Calculated properties

* Li<sub>2</sub>Se<sub>4</sub>SiZn [I-4, #82]: r2SCAN+rVV10 elastic shear modulus 19 GPa, E-modulus 49 GPa
* Pt<sub>3</sub>Se<sub>4</sub> [R-3m, #166]: r2SCAN+D4 elastic shear modulus 34 GPa, E-modulus 87 GPa
* Au<sub>3</sub>GaIn<sub>2</sub> [Cmcm, #63]: r²SCAN elastic shear modulus 16 GPa, E-modulus 46 GPa
* Ca<sub>2</sub>O<sub>3</sub>Yb [P-3m1, #164]: r²SCAN elastic shear modulus 86 GPa, E-modulus 208 GPa
* DyFe2Co2B [Cmm2]: r²SCAN elastic shear modulus 71 GPa, E-modulus 185 GPa
* Mn(SeO3)2 [P21/c]: r²SCAN elastic shear modulus 29 GPa, E-modulus 70 GPa
* CdAg2GeSe3S [Cm]: r2SCAN+rVV10 elastic shear modulus 13 GPa, E-modulus 37 GPa
* Gd<sub>7</sub>Ir<sub>2</sub>Se<sub>2</sub> [Imm2, #44]: r²SCAN elastic shear modulus 24 GPa, E-modulus 65 GPa
* Ga<sub>3</sub>GeY<sub>2</sub> [Pmm2, #25]: r²SCAN elastic shear modulus 59 GPa
* Li<sub>4</sub>Mn<sub>3</sub>O<sub>10</sub>Ti<sub>2</sub> [P-1, #2]: r2SCAN+U elastic shear modulus 62 GPa, E-modulus 154 GPa
* Sc2SeO6 [P212121]: r²SCAN elastic shear modulus 86 GPa, E-modulus 221 GPa
* Ge<sub>3</sub>Ti<sub>4</sub>V [P6<sub>3</sub>22, #182]: r²SCAN elastic shear modulus 87 GPa, E-modulus 217 GPa
* CoNi2Sn4 [C2/m]: r²SCAN elastic shear modulus 55 GPa, E-modulus 143 GPa
* L21 TbCu2In: r²SCAN elastic shear modulus 44 GPa, E-modulus 114 GPa
* Rb<sub>2</sub>SnTe<sub>5</sub> [I4/mcm, #140]: r2SCAN+rVV10 elastic shear modulus 12 GPa, E-modulus 30 GPa
* Ti5CuGa3 [P63/mcm]: r²SCAN elastic shear modulus 77 GPa, E-modulus 191 GPa
* CrO<sub>7</sub>RbV<sub>2</sub> [P2<sub>1</sub>/c, #14]: r2SCAN+U elastic shear modulus 31 GPa, E-modulus 73 GPa
* Ge<sub>2</sub>Te<sub>3</sub> [P-31m, #162]: r2SCAN+rVV10 elastic shear modulus 13 GPa, E-modulus 35 GPa
* Al<sub>3</sub>NZr<sub>5</sub> [P6<sub>3</sub>/mcm, #193]: r²SCAN elastic shear modulus 77 GPa, E-modulus 190 GPa
* AlBa<sub>2</sub>Pt [R3m, #160]: GGA-PBEsol elastic shear modulus 3 GPa, E-modulus 10 GPa
* Cu<sub>10</sub>SrY [Pmmm, #47]: r²SCAN elastic shear modulus 41 GPa, E-modulus 109 GPa
* ilmenite AgBiO<sub>3</sub>: r²SCAN elastic shear modulus 11 GPa, E-modulus 32 GPa
* α-BW [I4<sub>1</sub>/amd, #141]: GGA-PBEsol elastic shear modulus 217 GPa, E-modulus 542 GPa [expt.: BW (β, orthorhombic Bf CrB-type, Cmcm): Young's modulus 608 GPa]
* BaAg [Pnma]: r2SCAN+rVV10 elastic shear modulus 12 GPa, E-modulus 32 GPa